At the PBEsol level, SrLiIn$_4$Pd$_2$ [Immm, No. 71] (remark: without LO-TO splitting) shows a maximum zone-center phonon frequency (no LO-TO splitting) of 424 cm-1.
At the r²SCAN level, W$_2$Ta$_2$C$_3$ [C2/m, No. 12] shows a computed energy gap of 0.00 eV.
At the MACE-MPA-0 (machine-learned potential) level, Ag$_2$CdSiSe$_2$Te$_2$ [C2, No. 5] shows a bulk modulus K of 40 GPa.
At the MACE-MPA-0 (machine-learned potential) level, BaCu2Al [C2/m] shows a cell volume per atom of 23.4 Å3/atom.